HSE06+D3(BJ) predicts that S7SeSn3Zr [P3m1, #156] (+2.25% shear strain between [11-20] and [1-100]) has a calculated bandgap energy of 1.17 eV.